Simulation summary

mBEEF gives an As_Se center (site 2 of 4) in Hg5Zn2Se7 (#1) (1 out of 14) (remark: doubtful: it includes the strain energy of another functional's geometry) a substitution energy of 1.2 eV.

MACE-MPA-0 (machine-learned potential) predicts that a Sn_Nb center in Nb3Mo5 (#229) (1 out of 12) has a substitution energy of 1.0 eV.